formula & symmetry & functional & remark & net moment [μB per atom] \\
\hline
W8TiSc7Sr16O48 & P-1 & r²SCAN+U & the magnetic order is undecided & 0.11 \\
Mg3Ga2Se6 & R3 & r²SCAN & - & 0.00 \\